Calculated properties

crystal & space group & system & theory & remark & enthalpy of formation [eV/atom] \\
\hline
ZrAu2Zn & P4/mmm & - & DFT-LDA & doubtful: it includes the strain energy of another functional's geometry & -0.5 \\
ScAlB4 & P6/mmm & 2 + 2 superlattice & DFT-LDA & doubtful: it includes the strain energy of another functional's geometry & -0.5 \\